Calculated properties

We ran r²SCAN+rVV10 on r²SCAN geometries on an extra Co atom in amorphous TeO2 (charge +1, Fermi level at mid-gap, mean over cells' lowest sites) (remark: not checked against measurements; a learned potential made the glass; charge or spin leaves the guest in some cells) and found that its solution energy with bulk cobalt as the reference state is -0.15 eV and its solution energy relative to a free Co atom is -5.04 eV.
When the gas-phase dissociation Sn(OH)(Me-amd) → Sn(Me-amd) + OH (Me-amd: N,N'-dimethylacetamidinato) is calculated with CCSD(T)//ωB97X-D3(BJ) (remark: not checked against measurements), the BDE at 0 K is 3.97 eV.
When the reaction Al(CH3CH(CH2)CH3)Cl2* → AlCl2* + CH3CH(CH2)CH3* on Al/Cu-terminated η2-CuAl(001) (axes b < c < a) is calculated with optB88-vdW//rev-vdW-DF2 (remark: this method puts whole depositions too far uphill), the ΔE_rxn (species adsorbed separately) is 0.24 eV.
We ran HSE06 on r²SCAN geometries on an O atom (bonded to 3 In at 2.04 to 2.10 Å) in amorphous In-Ga oxide (In:Ga = 2:1) (defect-free, quenched sample 8) (remark: such values missed their lab check; a learned potential made the glass) and found that its ¹⁷O QCC (C_Q) is 4.62 MHz.
We ran transition-state theory on HSE06-D3(BJ)//r²SCAN+rVV10 on the reaction O-Ti(NMe2)3* + H2O → O-Ti(NMe2)2(OH)* + HNMe2 (co-reactant's ligand exchange; following O-H* + Ti(NMe2)4 → O-Ti(NMe2)3* + HNMe2; the grafted Ti is bonded to two O and one OH of the surface) on amorphous Ta2O5 surface bearing 4.7 OH groups per nm² (periodic surface cell, 1.27 nm²) (remark: r2SCAN+rVV10 missed its lab check on barriers; a barrierless path may exist; a higher saddle may lie on the way; a lower path may exist; one patch of a glass that a learned potential made; other bonds change too) and found that its log10 k (s⁻¹) for barrier crossing from the adsorbed state, 100 °C is 9.7, its log10 k (s⁻¹) for barrier crossing from the adsorbed state, 200 °C is 10.6, its log10 k (s⁻¹) for barrier crossing from the adsorbed state, 300 °C is 11.3 and its log10 k (s⁻¹) for barrier crossing from the adsorbed state, 400 °C is 11.7.
When the reaction Al-O + H2S → Al-SH + H-O of one molecule with one Al-O bond in amorphous LaAlO3 (at one 1.73 Å bond picked for a low transition state, with the attacked Al bonded to 4 O, and the leaving O to 2 Al and 1 La at angles of 114° and 138° to the bond, with the molecule beside it, before it reacts) is calculated with r²SCAN+rVV10 (remark: a learned potential made the glass; other bonds change too), the interatomic distance from the attacked Al center to the leaving-group O is 1.78 Å, the d(Al–S) between the attacked atom and the S from the molecule is 2.70 Å, the internuclear distance r from the transferred H to the S of the attacking molecule is 1.35 Å and the separation between the departing oxygen and the hydrogen being transferred is 2.58 Å.
We ran r²SCAN on r²SCAN+rVV10 geometries on an N atom (bonded to 2 C and Hf, and to Al of the surface) of intact adsorbed Hf(NEtMe)4 on Al2O3 (amorphous, 7.2 surface OH per nm²) (coverage 0.45 × 10¹⁴ cm⁻²) (remark: one small patch, and a learned potential made the glass; the surface is metastable, as it has a lower form; at best metastable, as a reacted form is lower) and found that its Bader charge on N in the ground state is -1.39 e, its Bader charge on N in the core-hole state, including the charge of the hole is -1.26 e and its ΔN_Bader of the adsorbate (core-hole state minus ground state, overestimates charge transfer) is 0.12.
We ran r2SCAN on a Ga atom (bonded to 4 O at 1.82 to 1.92 Å) in amorphous Ga-Zn oxide (Ga:Zn = 1:2) (defect-free, quenched sample 3) (remark: such values missed their lab check; a learned potential made the glass) and found that its ⁷¹Ga quadrupole coupling constant (C_Q) is 21.5 MHz and its electric field gradient asymmetry parameter is 0.17.
When interstitial Ga in a-SiCN:H with 21 at.% H (average of the lowest-energy sites of the cells) is calculated with PBEsol on r²SCAN geometries (remark: not checked against measurements; the glass is a bond-switching model; the guest binds to a flaw of the glass in some cells; inside a band), the (3+/+) charge transition level above the VBM is -0.21 eV.
When an N atom (bonded to 5 Ti at 2.04 to 2.11 Å; 2.1 Å from the defect's centre; 2.2 Å into the electrode from the electrode's outer plane) at a Ti vacancy (in the electrode's outer plane) in a stack of amorphous SiO2 sandwiched between TiN(001) electrodes with 1.7 additional O atoms/nm² is calculated with r²SCAN ΔSCF (remark: atoms' shifts narrowly missed their lab check; one small model of the interface), the N 1s BE (vs. E_F, calibrated to one measured line) is 396.66 eV and the N 1s BE shift vs. the mean BE inside the defect-free electrode is -0.57 eV.
We ran HSE06 ΔSCF on r²SCAN+rVV10 geometries on a surface Hf atom (bonded to 6 O, and to N of the adsorbate; 1.1 Å below the adsorbate-free surface's top heavy atom) beside intact adsorbed aniline on OH-terminated m-HfO2(001) (7.6 bridging OH nm⁻²) (coverage 0.95 × 10¹⁴ cm⁻²) (remark: its lab check passed, but had no case like this; less sure for a transition metal in a compound) and found that its ΔBE(Hf 4f7/2) vs. the substrate peak is -0.13 eV.
When an ordered monolayer of the alkene C10H20 (Si-H* + R-CH=CH2 → Si-CH2CH2R*, R = octyl) on Si(110) with every atop Si site capped by one H atom (coverage 4.79 molecules nm⁻², 2 per surface cell) is calculated with r²SCAN+rVV10 on rev-vdW-DF2 geometries (remark: not checked against measurements), the grafting energy per molecule from the vapour onto the ungrafted surface (favourable when negative) is -1.99 eV.
When an O atom (bonded to 3 In and 1 Zn; 3.62 Å from the defect) at an O vacancy holding two H (charge 0; as two H on metals; the missing O was bonded to 4 In; nearest metals In at 1.7 Å, In at 2.4 Å, In at 2.4 Å, In at 2.8 Å and Zn at 3.7 Å) in amorphous In-Zn oxide (In:Zn = 2:1) is calculated with HSE06 on r²SCAN geometries (remark: such values missed their lab check; a learned potential made the glass; includes a lasting rearrangement of the glass), the ¹⁷O QCC (C_Q) is -2.04 MHz.
We ran r²SCAN+rVV10 on tetragonal Hf0.5Zr0.5O2:Ge,Ce (P42/nmc, 3.12% Ge and 3.12% Ce relative to all cations) (0 GPa, Hf15Zr15GeCeO64 quasirandom supercell, single configuration) and found that its volume per cation is 33.41 Å³.
We ran transition-state theory on HSE06-D3(BJ)//r²SCAN+rVV10 on the reaction O-H* + ZrCp(NMe2)3 → O-Zr(C5H5)(NMe2)2* + HNMe2 (first ligand exchange) on hydroxyl-covered β-Ga2O3(010) surface bearing 5.8 terminal and 5.8 bridging OH groups nm⁻² (periodic surface cell, 1.37 nm²) (remark: r2SCAN+rVV10 missed its lab check on barriers; a barrierless path may exist; a lower path may exist) and found that its log10 k (s⁻¹) for barrier crossing from the adsorbed state, 100 °C is 9.1, its log10 k (s⁻¹) for barrier crossing from the adsorbed state, 200 °C is 9.6, its log10 k (s⁻¹) for barrier crossing from the adsorbed state, 300 °C is 10.0 and its log10 k (s⁻¹) for barrier crossing from the adsorbed state, 400 °C is 10.2.
When a vanadium-for-Ga substitution in ZB GaAs (charge -1, spin 3/2, about C3v symmetry, nucleus: Ga with 4 As at 2.44 to 2.47 Å, 3.98 Å from the atom with the most spin, mean of 6 alike) is calculated with DD-PBE0 on HSE06 geometries, the spin density integrated over the atom's Voronoi cell is 0.011 electrons.